Simulation summary

At the HSE12s level, ScLiAlSn in Pmmm (using the ScAgAlSn cell parameters) shows a calculated bandgap energy of 0.0 eV.

According to GGA-PBEsol, α-UH₂O₄ ((100) in-plane biaxial strain of +3%, no out-of-plane cell relaxation) has a calculated bandgap energy of 1.9 eV.